When a single Pd adatom on Rh(111) is calculated with DFT (PBEsol), the adatom–Rh bond length (shortest) at the lowest-barrier diffusion transition state is 2.49 angstrom, the height above the topmost atom of the clean surface at the saddle point of the lowest-barrier hop is 2.04 angstrom, the Bader charge in the transition state (TS) of the easiest hop is -0.02 e and the unsigned Hirshfeld spin moment of the adatom in the transition state for the easiest hop is 0.00 μ_B.